Computed values

K2OsBr6 (potassium hexabromoosmate) (C2/m, No. 12), (110) surface plane, 5.9-Å-thick slab
functional: r2SCAN meta-GGA
largest on-site spin moment: 1.415 μB

Re2S3Se (P-1, No. 2)
functional: MACE-MPA-0+D3(BJ) (machine-learned potential)
compression modulus: 66 GPa

TiCrC (R3m, No. 160), (11-20) surface plane, 5.9-Å-thick slab
functional: MS-B86bl
remark: doubtful: it includes the strain energy of another functional's geometry
surface energy γ: 2.84 J m-2

SrPt2GaAl (I-4m2), (100) surface, 4.2 Å film
functional: TM
remark: doubtful
density of states within about 0.2 eV of the Fermi energy: 0.652 states/eV per atom

In4Al3As4Sb3 (Imm2), neutral Sb-on-As antisite (site 1 of 4), 28-atom cell, from the pure elements
functional: SCAN+rVV10
remark: doubtful: it includes the strain energy of another functional's geometry
defect formation enthalpy ΔHf: 0.45 eV

BaRh2Zn2 (I4/mmm, No. 139), (100) surface plane, 6.7-Å-thick slab
functional: r2SCAN meta-GGA
density of states within about 0.2 eV of the Fermi energy: 0.606 states/eV per atom

La2AgCu (Pmc2_1, No. 26), (110) surface plane, 3.7-Å-thick slab
functional: DFT (PBEsol)
computed electronic band gap: 0.00 eV

TlSe-type InGaTe2, silicon substituting for gallium, substituted fraction x = 1/8
functional: HSE06 hybrid DFT
computed maximum gap around the Fermi energy: 0.221 eV
computed E_gap (HOMO-LUMO): 0.000 eV

GdZnAsO (P4/nmm, No. 129), (100) surface plane, 5.9-Å-thick slab
functional: DFT (PBEsol)
ionization energy: 3.53 eV

Ca4LuB3O10 (Cm, No. 8), neutral boron vacancy (site 2 of 2), 36-atom supercell
functional: HSE06 hybrid DFT
average outward relaxation of the first-neighbor shell around the defect: -0.164 angstrom
largest host-atom relaxation distance: 0.622 angstrom

Ni2SeTe2 (P-1, No. 2), (001) surface plane, 14.9-Å-thick slab
functional: r2SCAN meta-GGA
surface energy γ: 0.20 J m-2

CdHfF6, thin (001)-oriented layer, ~8 Å thick
functional: DFT (PBEsol)
EA: 4.54 eV

LiSr4Fe3O12 (Im-3m, No. 229)
functional: r2SCAN meta-GGA
lattice constant a: 7.657 angstrom

Nb15In (Pm-3m), neutral In-on-Nb antisite (site 3 of 4), 32-atom cell
functional: r2SCAN meta-GGA
density of states within about 0.4 eV of the Fermi energy: 1.032 states/eV per atom

hexagonal potassium bismuthide (P6_3/mmc, No. 194), tin substituting for bismuth, substituted fraction x = 1/6
functional: r2SCAN meta-GGA
net spin magnetisation per cell: 1.093 μB

YScSb2 (P-3m1, No. 164), (11-20) surface plane, 12.6-Å-thick slab
functional: r2SCAN meta-GGA
computed electronic band gap: 0.00 eV

Al2TeSe4 (I4/m, No. 87)
functional: MGGAC
hole effective mass mh* harmonically averaged over directions: 1.099 mₑ

Cu2ZnGeS2Se2 (Pmn2_1, No. 31), (110) surface plane, 10.0-Å-thick slab
functional: DFT-LDA
remark: doubtful: it includes the strain energy of another functional's geometry
surface energy γ: 0.40 J m-2

Cu2GeS3 (copper germanium sulfide) (Imm2, No. 44), bromine substituting for sulfur (next to 2 Cu and 2 Ge), substituted fraction x = 1/15
functional: MACE-MPA-0 (machine-learned potential)
ΔE_sub: 0.61 eV

Sr2Pd6Ga (C2/m)
functional: DFT (PBEsol)
density of states within about 0.4 eV of the Fermi energy: 0.390 states/eV per atom
arithmetic mean of the Voigt and Reuss shear moduli: 36.66 GPa
VRH Young's modulus: 98.45 GPa
max. Γ phonon freq. (computed cell): 253.9 cm-1
Poisson's ratio (Voigt–Reuss–Hill average): 0.343
speed of sound (longitudinal, polycrystalline): 4.181 km s⁻¹

CaBiBS4 (C2/m, No. 12), atomically thin sheet, 1L
functional: rVV10
EA: 4.13 eV

Sn6AsTe3S2 (C2/m, No. 12), (010) surface plane, 12.7-Å-thick slab
functional: r2SCAN+SOC
remark: doubtful: it includes the strain energy of another functional's geometry
surface energy γ: 0.16 J m-2

NbFeSe2 (P2_1/c, No. 14)
functional: r2SCAN meta-GGA
computed electronic band gap: 0.00 eV

Pt4LiCu11 (Ama2, No. 40), far configuration
functional: r2SCAN meta-GGA
density of states within about 0.4 eV of the Fermi energy: 0.419 states/eV per atom
pair interaction energy (negative = attractive): 0.020 eV

TaNbTe8 (P422, No. 89)
functional: DFT (PBEsol)
remark: doubtful: the cell and its end members may not have kept one structure
TaTe4–NbTe4 mixing energy (P4/mcc endmembers as reference): -0.860 meV per atom

EuRu2Si2 (I4/mmm, No. 139)
functional: r2SCAN meta-GGA
density of states within about 0.4 eV of the Fermi energy: 1.281 states/eV per atom
near-EF spin polarization: 70.18 %
arithmetic mean of the Voigt and Reuss shear moduli: 76.01 GPa
VRH Young's modulus: 186.2 GPa
elastic constant C11: 243.6 GPa
elastic constant C12: 93.04 GPa

Ba3SiO5 (I4/mcm), Zn substituting for Si, 1 in 4
functional: r2SCAN meta-GGA
lattice constant a: 7.254 angstrom
c-axis lattice parameter: 11.50 angstrom
average of the 4 shortest interatomic distances from the doping site: 1.887 angstrom
ΔV/V (per-atom volumes): 0.760 %

MnAl (manganese aluminum) (Pm-3m, No. 221), rhenium substituting for aluminum, substituted fraction x = 1/16
functional: vdW-DF-cx
remark: doubtful
density of states within about 0.4 eV of the Fermi energy: 1.168 states/eV per atom
near-EF spin polarization: -52.59 %
net spin magnetisation per cell: 26.57 μB
largest on-site spin moment: 2.177 μB

Rh2Ga2Ge (P-3m1, No. 164), (10-10) surface plane, 10.7-Å-thick slab
functional: AM05
WF: 4.32 eV

Ga2AlN2P (P6_3mc, No. 186), neutral nitrogen vacancy (next to 1 Al and 3 Ga), 36-atom cell, chemical potentials of the pure elements
functional: MS0
remark: doubtful: it includes the strain energy of another functional's geometry
defect formation enthalpy ΔHf: 3.76 eV

Li2PdTeO6 (R3, No. 146), bromine substituting for tellurium, substituted fraction x = 1/4
functional: AK13
net spin magnetisation per cell: 1 μB
largest on-site spin moment: 0.215 μB

Ru3PtNi2 (Pmma), (100) surface, 7.4 Å film
functional: PET-OMat-S (machine-learned potential)
surface energy γ: 2.36 J m-2